Computed values

Task: estimate the DFT-r2SCAN result for gold on the germanium site in GeS2 [I-42d] (1 in 10).
Answer: lattice parameter along the a axis 5.888 Å, cell length c 8.476 Å, ⟨dNN⟩ (dopant site, 4-fold coordination) 2.347 Å and relative variation of the volume per atom 1.676 %

Task: estimate the DFT-r2SCAN result for Hf2Se3 [P-31c].
Answer: lattice parameter along the a axis 6.475 Å and cell length c 12.56 Å